First-principles data

| Crystal | Symmetry | System | Method | Remark | Result |
|---|---|---|---|---|---|
| clean NiSi(010) (Pnma setting, b the shortest axis) | - | surface Ni atom (bonded to 6 Si, and to Ru of the adsorbate; 1.3 Å below the adsorbate-free surface's top heavy atom) beside intact adsorbed Ru(EtCp)2, adsorbed at an areal density of 0.44/nm² | RPBE ΔSCF on r2SCAN+rVV10 geometries | its lab check passed, but had no case like this; the thin slab distorts; the surface is metastable, as it has a lower form; partly dissociated, with a bond stretched by over 18%; its calibration, in a metal, may not carry over | E$_B$(Ni 2p3/2) (E$_F$ = 0, calibrated to one experimental line) 853.34 eV |
| a single Fe adatom at a B step (with a triangular microfacet) of Ti(0001) | - | - | transition-state theory on PBEsol | the same calculation in r2SCAN+rVV10 missed its lab check on barriers; the adatom is metastable, as it's lower once it enters or rearranges the surface; functionals disagree on its spin | single-path rate of terrace migration by hopping at 25 °C 1.7e+08 s⁻¹; single-path rate of terrace migration by hopping at 100 °C 1.2e+09 s⁻¹; single-path rate of terrace migration by hopping at 250 °C 1.1e+10 s⁻¹; single-path rate of terrace migration by hopping at 400 °C 3.7e+10 s⁻¹ |
| solid Ni(C14H20Si2) (C14H20Si2 has SMILES C[Si](C)(c1ccc[cH-]1)[Si](C)(C)[c-]1cccc1) | - | molecular crystal, space group P21/c, Z = 8 in the primitive cell | r2SCAN-D4//rev-vdW-DF2 | the same calculation in rev-vdW-DF2 missed its lab check on differences between like compounds | static energy of sublimation ΔE$_{sub}$, phonons and molecular vibrations excluded 101.6 kJ/mol; heat of sublimation at 298 K (approximated as static energy − 2RT) 96.7 kJ/mol; dispersion component (D4) of the static energy of sublimation 67.0 kJ/mol |
| carbon | Fd$\bar{3}$m | Ni at a substitutional site, charge 0, spin 1, about C3v symmetry, nucleus: C with 4 C at 1.52 to 1.55 Å, 3.91 Å from the atom with the most spin, mean of 6 alike | r2SCAN on HSE06 geometries | in a test radical the isotropic part was over 25% off the all-electron value | carbon-13 contact hyperfine coupling 14.0 MHz; ¹³C anisotropic hyperfine parameter b (A∥ = a + 2b) 1.89 MHz |
| NH$_2$/NH-terminated β-Si$_3$N$_4$(0001) (6.0 and 6.0 nm⁻², respectively) | - | etch step (*N)2(*NH)SiF + HF(g) + HF(g) → (*N)2SiF2···*NH2 + HF(g) (HF adding across the Si-N back bond (to *NH), with a second HF as the proton's relay), 1.50 nm² surface cell | ωB97M-V//r2SCAN+rVV10 | not checked against measurements; a proton is already shared or passed in the adsorbed state | combined adsorption energy of the two reactant molecules before reaction (negative = exothermic) -1.46 eV |
| monoclinic hafnia | - | substitutional Re impurity at the Hf site, charge state +2, total spin 1/2, approximate point group C1 | r2SCAN on HSE06 geometries | - | total net spin on hafnium atoms 0.03 electrons; total net spin on oxygen atoms 0.24 electrons; total net spin on rhenium atoms 0.74 electrons |
| clean RuAl(110) surface | - | ordered monolayer of the phosphonic acid C6H7O3P (R-PO(OH)2 → RPO3* + H2, R = phenyl), packing density 3.99 molecules/nm², 2 per supercell | rev-vdW-DF2 | this kind of calculation missed its lab check; r2SCAN+rVV10's magnetism here may be an artefact; such tilts were far too large | mean chain tilt from the substrate normal 11 deg |
| amorphous Ga-Zn-O with Ga:Zn = 1:5 | - | O atom (bonded to 1 Ga and 2 Zn; 3.54 Å from the defect) at interstitial H (charge -1; as a hydroxyl; nearest metals Zn at 2.5 Å, Zn at 2.5 Å, Zn at 2.6 Å, Zn at 2.6 Å and Zn at 2.9 Å) | LAK on r2SCAN geometries | such values missed their lab check; a learned potential made the glass; it may ionize in a larger cell; metals trap two of the electrons, and in HSE06 such forms are almost never as stable as charge +1; includes a lasting rearrangement of the glass | ¹⁷O quadrupolar coupling constant C_Q 5.03 MHz |
| (110) facet of ZnF$_2$ | - | ligand transfer F* + Zn(CH3)2 → CH3* + ZnF(CH3), which hands CH3 to a top Zn atom (originally bonded to 5 F), 1.65 nm² surface cell | transition-state theory on rev-vdW-DF2//r2SCAN+rVV10 | r2SCAN+rVV10 missed its lab check on barriers; the products lie above the transition state | log10 of the pseudo-first-order rate constant in s⁻¹ per free site, from the gas at 1 Torr and 250 °C 4.6; log10 of the pseudo-first-order rate constant in s⁻¹ per free site, from the gas at 1 Torr and 350 °C 4.1; log10 of the kinetic constant in s⁻¹ for the adsorbed molecule passing over the barrier at 150 °C 10.1; log10 of the kinetic constant in s⁻¹ for the adsorbed molecule passing over the barrier at 250 °C 10.5; log10 of the kinetic constant in s⁻¹ for the adsorbed molecule passing over the barrier at 350 °C 10.7 |
| amorphous mixed oxide of indium, gallium and zinc in the atomic proportions 1:1:4 | - | O atom (neighbours Ga at 1.84 Å (which has 4 O), Ga at 1.88 Å (5 O), Zn at 2.02 Å (5 O), Zn at 2.25 Å (5 O)), non-defective cell, melt-quench realization 6, spectrum broadened by 1 eV, photon energies calibrated using the experimental ZnO peak | r2SCAN with half a core hole | not checked against measurements; a learned potential made the glass | peak absorption cross section at the oxygen K edge (1st peak out of 3) 0.96 Mb; O K-edge XAS peak cross-section (peak 2 of 3) 1.01 Mb; O K-edge XANES peak cross-section (peak 3 of 3) 0.43 Mb |
| a-SiO$_2$ capped with 2.1 trimethylsiloxy and 2.1 OH groups per nm² | - | C atom (in C11H20O2; bonded to O and 2 C, and to C of the surface) of reacted 2,2,6,6-tetramethyl-3,5-heptanedione (enol) (turned into C12H23O2 (with CH3 from the slab, on Si)), adsorbed at an areal density of 0.69/nm² | r2SCAN ΔSCF on r2SCAN+rVV10 geometries | its lab check passed, but had no case like this; one small patch, and a learned potential made the glass; the surface is metastable, as it has a lower form; other products may be lower | BE(C 1s) relative to E$_{vac}$ of the surface prior to adsorption (single-line experimental calibration) 291.10 eV |
| amorphous mixed oxide of indium, gallium and zinc in the atomic proportions 10:1:1 | - | O atom (neighbours Ga at 1.91 Å (which has 5 O), Zn at 2.05 Å (5 O), In at 2.31 Å (6 O), In at 2.57 Å (6 O)), no defects, quench no. 7, restructured to lower energy, spectral broadening 1 eV, energy calibration based on the experimental peak position of ZnO | r2SCAN with half a core hole | not checked against measurements; a learned potential made the glass | peak absorption cross section at the oxygen K edge (1st peak out of 4) 1.40 Mb; O K-edge XAS peak cross-section (peak 2 of 4) 1.01 Mb; O K-edge XANES peak cross-section (peak 3 of 4) 0.66 Mb; O K-edge absorption cross section at the 4th of 4 peaks 0.48 Mb |
| CH$_3$CH$_2$I* → C$_2$H$_5$* + I* on Ru(0001) already carrying 2.0 × 10¹⁴ CH$_2$CHCHCH$_2$/cm² | - | surface cell area 1.02 nm² | r2SCAN+rVV10//rev-vdW-DF2 | the same calculation in rev-vdW-DF2 missed its lab check on clean surfaces' barriers; the barrier may be too low, as DFT didn't follow the whole path; any barrier to entering the layer is left out; the top lies below the separated reactants or products | transition-state energy relative to the gas-phase reactant -1.36 eV |
| an O vacancy near the interface of SiO2 on the polar faces of 4H-SiC (model 3) | - | 5.3 Å into the amorphous SiO2 from interface 1, the Si face, (0001), of 4H-SiC against SiO2, at a site bonded to 2 Si | DFT-HSE06 | one site in one model; not converged with the cell's size; this method missed its lab check | +2/0 trap level above the valence band edge of 4H-SiC 1.04 eV; E$_C$ − E(+2/0) for 4H-SiC 2.10 eV; Fermi level above the amorphous SiO$_2$ VBM at which charge states +2 and 0 have equal formation energy 3.71 eV; thermodynamic transition level (+2/0), energy below the conduction band minimum of amorphous SiO$_2$ 3.76 eV |
| the gas-phase ligand exchange PtH(CH3)(cod) + SiH4 → PtH2(cod) + SiH3CH3 | - | cod: 1,5-cyclooctadiene | PW6B95-D3(BJ)//ωB97X-D3(BJ) | not checked against measurements | 298 K enthalpy of the transition structure for elementary step 2 of 2 on the singlet PES relative to infinitely separated reactants 84.5 kJ/mol |
| N on O's site in a stack of amorphous Al2O3 between Ru(0001) electrodes | - | 5.6 Å from the electrode's outer plane at interface 1, in the amorphous Al2O3, at a site bonded to 3 Al, 10.5×10¹³ per cm² | DFT-HSE06 | one site in one model; run without spin | defect charge state q at the Fermi level of the electrode -1 e; electron transfer to the electrode from the defect (QTAIM/Bader), number of electrons -0.32; nearest-neighbour distance of the N atom (N–Al) 1.880 Å; Bader charge on N -2.44 e |